{"formula": "AsMgPSi", "sg": "Cc", "case": "(010) facet, P-terminated, with Si beneath", "xc": "r²SCAN", "surface energy [J/m2]": 0.8}